Calculated properties

* Ni at the Σ5 (210)[001] symmetric tilt grain boundary in fcc Cu, 1.17 solute atoms per nm²: RPBE (remark: the same calculation in r2SCAN missed its lab check; the solute's site lies off the boundary plane) E$_{seg}$ at the most stable site (reference: most stable site in bulk Cu, negative = bound) 0.00 eV